DFT results

GGA-PBEsol gives Hf3MoW2N6 (hafnium molybdenum tungsten nitride) (space group R32) a DOS near EF (about ±0.4 eV) of 0.412 states/eV per atom and a highest phonon frequency at q = 0 for the cell used in the calculation of 640.9 cm^-1.
GGA-PBEsol predicts that YGaAl3N5 (yttrium gallium aluminum nitride) (space group Imm2) (+0.5% biaxial strain in the (100) plane) has a ΔE vs. the undeformed cell of 0.680 meV atom⁻¹ and a mean in-plane normal stress in the tension-positive convention of 1.819 GPa.
WC predicts that AgCoP (silver cobalt phosphide) (space group F-43m) (on the lattice of RhCoP) has a DOS near EF (about ±0.2 eV) of 0.835 states/eV per atom, an average band velocity magnitude at EF of 4.312 10⁵ m/s and a largest on-site spin moment of 0.000 μB.
GGA-PBEsol gives InGa4N3Sb2 (space group R3m) a volume of 17 Å³/atom.
BEEF-vdW gives the Hf-Mo-Ga compound Hf3MoGa2 (space group P2/m) a DOS near EF (about ±0.4 eV) of 0.416 states/eV per atom.
optB88-vdW predicts that PNO2F6 (space group C2/m) has a computed E_gap of 3.1 eV.
TPSS gives the Ti-Mo-Cu compound Ti3Mo2Cu (space group P4/mmm) a volume of 15 Å³/atom.
r²SCAN predicts that Cd2Zn2S3Te (space group R3m) has a minimum optical phonon frequency ω_min at the Γ point (imaginary modes negative) of 22.87 cm^-1.